Computed values

## Mo₃TiSi₂C₆ (P3m1, No. 156)
BEEF-vdW results
formation energy: 0.19 eV atom⁻¹

## Ga₂TeSe₄ (C2/m, No. 12)
r²SCAN+D3(BJ) results
formation energy: -0.50 eV atom⁻¹

## SnH₃Cl (Cmc2₁, No. 36)
r²SCAN+D3(BJ) results
formation energy: -0.17 eV atom⁻¹

## ordered CuAl₀.₂₅Ga₀.₇₅Te₂ (P1, No. 1)
DFT-r2SCAN results
remark: doubtful: it includes the strain energy of another functional's geometry
formation energy: -0.27 eV atom⁻¹

## InCu₃AuAg (P3̄m1, No. 164), P3̄m1 atomic arrangement with 0% mixed pairs
DFT-PBEsol results
formation energy: 0.01 eV atom⁻¹

## ZnAu₂SiS₃Se (Cm, No. 8)
DFT-PBEsol results
remark: doubtful: it relaxed to a cell whose proportions differ from the given one's by over 8%
formation energy: -0.30 eV atom⁻¹

## Sn₄CuAuPd₂ (P3̄1m, No. 162)
DFT-HSE06 results
remark: doubtful: it includes the strain energy of another functional's geometry
formation energy: -0.36 eV atom⁻¹

## Mn₂SiSe₄ (I4̄2m, No. 121)
PET-OMat-S (machine-learned potential) results
remark: doubtful: it relaxed to a cell whose proportions differ from the given one's by over 8%
formation energy: -0.42 eV atom⁻¹